Computed values

| Compound | Space group | Case | Method | Remark | Result |
|---|---|---|---|---|---|
| Cs2SeS4 | C2 | - | HSE06+D3 | - | E_f -0.69 eV atom⁻¹ |
| Al7Cr3Te14 | #143 | - | r2SCAN+rVV10 | the magnetic order is undecided | net spin moment 0.46 μB per atom |
| Cu5Zr12N18 | #189 | - | r2SCAN meta-GGA | the magnetic order is undecided | largest local moment 0.12 μ_B; saturation magnetic polarisation J_s 0.02 T |
| ScHfCuAl3 | #160 | - | r2SCAN meta-GGA | - | atomic volume 16.7 Å³/atom |
| Na2Mo2O7 | #12 | - | DFT (PBEsol) | - | atomic volume 15.6 Å³/atom |
| Zr2Ge2SiTe | #63 | - | r2SCAN+rVV10 | - | crystal density 6.65 g cm⁻³; energy above the lowest-energy combination of other phases 2 meV per atom; cohesive energy per atom 5.36 eV atom⁻¹; N(E_F) 0.24 per eV per atom |
| RbMoSbO6 | #46 | - | r2SCAN meta-GGA | - | crystal density 4.81 g cm⁻³; energy above the lowest-energy combination of other phases -22 meV per atom; cohesive energy per atom 4.83 eV atom⁻¹ |
| (110) Y3Zr2PbSn2 surface | #63 | - | r2SCAN meta-GGA | - | γ_surf 1.27 J/m2 |
| Ca4NiCo3Si8O24 | #1 | - | r2SCAN+U | - | rigidity modulus 65 GPa; tensile modulus 166 GPa |
| (100) BaPtSi3 surface | #107 | - | r2SCAN meta-GGA | - | γ_surf 0.85 J/m2 |
| Ca2Ag2Bi2Ge2(OH)2S7 | #11 | - | r2SCAN+rVV10 | - | theoretical band gap 1.03 eV |
| Lu14ZrTe18 | #2 | - | r2SCAN+rVV10 | - | net spin moment 0.00 μB per atom |
| γ-Fe2SiO4 | #227 | hydrogen interstitial (H_i) | r2SCAN+U | - | interstitial hydrogen binding energy -2.05 eV; V(host + one H atom) − V(host) 6.2 Å^3; change in total magnetization of the cell upon insertion of one H atom 1 μ_B |
| (0001) NiCu8P3 surface | #173 | - | the study of adsorption in HSE06 (starting from r2SCAN's structures) | - | H adsorption energy (HSE06) 0.00 eV |
| (0001) mu-phase Ta7Fe6 surface | - | - | r2SCAN meta-GGA | - | CH4 adsorption energy ΔE_ads in the molecular state from r2SCAN -0.17 eV |
| IrOs2O6 | Pbcn | - | r2SCAN meta-GGA | - | largest local moment 0.67 μ_B; saturation magnetic polarisation J_s 0.00 T; modulus of the electron spin polarization P(E_F) 0.00 %; lowest energy among non-FM spin configurations, referenced to FM -31 meV per magnetic atom |
| (11-26) InGaS3 surface | #160 | - | r2SCAN+rVV10 | perhaps lowered by a distortion | γ_surf 0.59 J/m2 |
| LiMgScNb6O11 | #11 | - | r2SCAN meta-GGA | - | rigidity modulus 90 GPa; tensile modulus 230 GPa |
| Li3In3Ga2Nb4O8 | #147 | - | r2SCAN meta-GGA | - | E_f -1.96 eV atom⁻¹ |
| AlSi4C4N | #26 | copper interstitial (Cu_i) | r2SCAN, against HSE06's band edges | - | donor transition level below the conduction band minimum 0.29 eV; deepest defect transition level, from the nearer of the VBM and CBM 0.29 eV; acceptor level above the VBM 3.18 eV |
| Sr3SnO | #194 | hydrogen interstitial (H_i) | r2SCAN, against HSE06's band edges | - | donor transition level below the conduction band minimum 0.92 eV; acceptor level above the VBM 0.26 eV; deepest defect transition level, from the nearer of the VBM and CBM 0.26 eV; ΔE_form(H_i, q = +1) at the VBM 0.76 eV |
| BaSm2PdO5 | P4/mbm | - | GW (G0W0 from r2SCAN) | 4f levels left out | theoretical band gap 4.18 eV |
| (001) ordered PdHg0.75Cd0.25 surface | #139 | - | r2SCAN meta-GGA | - | WF 4.20 eV |
| (105) Ni2IrPt2 surface | #107 | - | r2SCAN meta-GGA | - | fluorine adsorption energy calculated with the r²SCAN functional -0.29 eV |
| LaReO4(CO3) | #14 | - | HSE06 hybrid DFT | - | theoretical band gap 5.31 eV |
| Mg3BeTe4 | #121 | - | r2SCAN meta-GGA | - | theoretical band gap 2.90 eV |
| (001) NiPdAu5CdIn surface | #1 | slab: large | r2SCAN meta-GGA | - | hydrogen adsorption energy calculated with the r²SCAN functional 0.12 eV; oxygen adsorption energy calculated with the r²SCAN functional 1.92 eV; E_ads(H) − E_ads(O) (r2SCAN) -1.80 eV |
| Sc7AlO12 | R-3 | (21-34) surface | r2SCAN meta-GGA | - | H2 adsorption energy ΔE_ads in the molecular state from r2SCAN -0.15 eV |
| Lu2Te3 | #166 | - | r2SCANh | - | E_f -1.55 eV atom⁻¹ |
| TiNi2Cd3 | Fd-3m | - | r2SCAN meta-GGA | - | net spin moment 0.00 μB per atom |
| PbNb2Mo4S12 | #58 | - | HSE06 hybrid DFT | - | theoretical E_g (with SOC) 1.14 eV |
| Zn24Se6S17 | #6 | - | HSE06 hybrid DFT | - | theoretical E_g^dir 2.85 eV |